Within DFT-r2SCAN, the Cd_{Zn} defect in tetragonal ZnCuAgGeTe4 (No. 82) (1 out of 5) is found to have a lattice constant a of 6.164 angstrom, a cell length c of 12.28 angstrom, a doped-site bond distance d_avg, averaged over the 4 nearest neighbours of 2.848 angstrom and a change in average atomic volume of 1.062 %.
Within DFT-PBEsol, tetragonal Co2B (No. 140) is found to have a lattice constant a of 4.901 angstrom and a cell length c of 4.186 angstrom. Experiment gives Co2B (I4/mcm) a = 5.016, c = 4.221 Å (C16 type).
Within DFT-PBEsol, the Na_{In} defect in rock-salt InAs (1 out of 16) is found to have a lattice constant a of 5.662 angstrom, a doped-site bond distance d_avg, averaged over the 6 nearest neighbours of 2.985 angstrom and a change in average atomic volume of 0.303 %.
Within r2SCAN+rVV10, the Ta_{Mo} defect (site 2 of 3) in monoclinic Mo3WS2Se6 (No. 6) (1 out of 6) is found to have a lattice constant a of 5.697 angstrom, a lattice constant b of 3.292 angstrom, a cell length c of 12.89 angstrom, a doped-site bond distance d_avg, averaged over the 6 nearest neighbours of 2.550 angstrom and a change in average atomic volume of 0.538 %.
The Pt_{Ni} defect (next to 12 Ni) in cubic ZnNi7 (No. 225) (1 out of 28) was studied in DFT-r2SCAN, where its lattice constant a equals 7.040 angstrom, its doped-site bond distance d_avg, averaged over the 12 nearest neighbours equals 2.533 angstrom and its change in average atomic volume equals 1.521 %.
Within DFT-r2SCAN, Hf2TaNbO8 (Cmm2) is found to have a lattice constant a of 6.832 angstrom, a lattice constant b of 6.835 angstrom, a cell length c of 6.286 angstrom, a theoretical density of 8.586 g/cc, a mean NN distance of 2.036 angstrom and a minimum atomic pair distance r_min of 1.990 angstrom.
Within DFT-r2SCAN, the Hg_{In} defect in tetragonal InAgSe2 (1 out of 10) is found to have a lattice constant a of 6.132 angstrom, a cell length c of 11.92 angstrom, a doped-site bond distance d_avg, averaged over the 4 nearest neighbours of 2.662 angstrom and a change in average atomic volume of -0.219 %.
Within DFT-r2SCAN, tetragonal InPt5Ge (No. 123) is found to have a lattice constant a of 3.993 angstrom and a cell length c of 7.176 angstrom.
Within DFT-r2SCAN, trigonal Ni2YCaAs2 (No. 164) is found to have a lattice constant a of 4.008 angstrom and a cell length c of 8.069 angstrom.
monoclinic Cu5Co2 (No. 12) was studied in DFT-r2SCAN, where its lattice constant a equals 8.277 angstrom, its lattice constant b equals 2.495 angstrom, its cell length c equals 7.691 angstrom, its theoretical density equals 9.159 g/cc, its mean NN distance equals 2.468 angstrom and its lattice angle β of the conventional cell equals 96.08 °.
Hf12Ga3SiC8 (P31m) (close pair) was studied in DFT-r2SCAN, where its lattice constant a equals 5.779 angstrom, its cell length c equals 24.71 angstrom and its minimum distance between the two silicon atoms equals 3.337 angstrom.
Ba substituting for Sr (8-fold site) in Sr6Zn5Al (Cmmm) (16.7% Ba) was studied in DFT-PBEsol, where its lattice constant a equals 5.436 angstrom, its lattice constant b equals 16.29 angstrom, its cell length c equals 7.839 angstrom, its doped-site bond distance d_avg, averaged over the 8 nearest neighbours equals 3.385 angstrom and its change in average atomic volume equals 2.249 %.
Within DFT-r2SCAN, the Cd_{Cu} defect (site 2 of 2) in triclinic Ta2Cu3Tl3S8 (No. 1) (1 out of 6) is found to have a lattice constant a of 5.648 angstrom, a lattice constant b of 7.443 angstrom, a cell length c of 10.23 angstrom, a doped-site bond distance d_avg, averaged over the 4 nearest neighbours of 2.687 angstrom and a change in average atomic volume of 2.565 %.
The Mg_{Mo} defect (10-fold site) in monoclinic Al4Mo (No. 8) (1 out of 6) was studied in DFT-r2SCAN, where its lattice constant a equals 5.240 angstrom, its lattice constant b equals 17.84 angstrom, its cell length c equals 5.171 angstrom, its doped-site bond distance d_avg, averaged over the 10 nearest neighbours equals 2.791 angstrom and its change in average atomic volume equals 0.694 %.
Within DFT-r2SCAN, tetragonal Al3Ag4MgCa2 (No. 115) is found to have a lattice constant a of 4.398 angstrom and a cell length c of 11.04 angstrom.
Hf substituting for Ti in TiO2-II (Pbcn) (1 in 16) was studied in DFT-r2SCAN, where its lattice constant a equals 4.571 angstrom, its lattice constant b equals 5.530 angstrom, its cell length c equals 4.913 angstrom, its doped-site bond distance d_avg, averaged over the 6 nearest neighbours equals 2.069 angstrom and its change in average atomic volume equals 1.258 %.
Within r2SCAN+rVV10, the Na_{Zr} defect in monoclinic ordered Zr0.5Ti0.5Se2 (No. 10) (1 out of 4) is found to have a lattice constant a of 5.776 angstrom, a lattice constant b of 3.700 angstrom, a cell length c of 6.561 angstrom, a doped-site bond distance d_avg, averaged over the 6 nearest neighbours of 2.847 angstrom and a change in average atomic volume of -2.148 %.
The C_{N} defect (6-fold site) in monoclinic SrN (No. 12) (1 out of 16) was studied in DFT-r2SCAN, where its lattice constant a equals 13.51 angstrom, its lattice constant b equals 3.793 angstrom, its cell length c equals 6.794 angstrom, its doped-site bond distance d_avg, averaged over the 6 nearest neighbours equals 2.692 angstrom and its change in average atomic volume equals 1.033 %.
Within DFT-r2SCAN, Tl2Cu2SnSe4 (Fmm2) is found to have a lattice constant a of 11.15 angstrom, a lattice constant b of 11.88 angstrom and a cell length c of 6.793 angstrom.
Zr4TaN4 (I4/m) was studied in DFT-r2SCAN, where its lattice constant a equals 7.086 angstrom and its cell length c equals 4.638 angstrom.
Within r2SCAN+D3(BJ), rhombohedral SnCdSeTe (No. 160) is found to have a lattice constant a of 4.352 angstrom, a cell length c of 24.42 angstrom, a theoretical density of 5.444 g/cc, a mean NN distance of 2.761 angstrom and a mean spacing of neighbouring layers of 8.140 angstrom.
The Zr_{Ti} defect (site 1 of 2) in hexagonal TiBaO3 (1 out of 6) was studied in DFT-r2SCAN, where its lattice constant a equals 5.777 angstrom, its cell length c equals 14.12 angstrom, its doped-site bond distance d_avg, averaged over the 6 nearest neighbours equals 2.090 angstrom and its change in average atomic volume equals 2.976 %.
The Sb_{P} defect (site 3 of 3) in trigonal Al4In2P3As3 (No. 156) (1 out of 12) was studied in DFT-r2SCAN, where its lattice constant a equals 4.051 angstrom, its cell length c equals 20.04 angstrom, its doped-site bond distance d_avg, averaged over the 4 nearest neighbours equals 2.648 angstrom and its change in average atomic volume equals 1.491 %.
Within DFT-r2SCAN, the Sb_{Pd} defect in CdI2-type PdTe2 (1 out of 9) is found to have a lattice constant a of 4.098 angstrom, a cell length c of 5.316 angstrom, a doped-site bond distance d_avg, averaged over the 6 nearest neighbours of 2.945 angstrom and a change in average atomic volume of 3.252 %.